Simulation summary

compound; system; method; remark; Ga 2p core-level shift (CLS) from the mean Ga binding energy in the pristine film [eV]
a-InGaZnO4 (cooling rate 270 K/ps); "Ga atom (with a share of the trapped electrons; neighbours O at 1.86, 1.87 and 1.88 Å; nearest metal Zn at 2.54 Å; 1.76 Å from the defect) at an O vacancy (charge 0; the missing O was bonded to 2 Ga and 1 Zn; nearest metals Zn at 1.6 Å, Ga at 1.8 Å, Ga at 1.8 Å, Zn at 3.2 Å and In at 3.4 Å)"; LAK ΔSCF on r2SCAN geometries; "not checked against measurements; a learned potential made the glass"; -0.26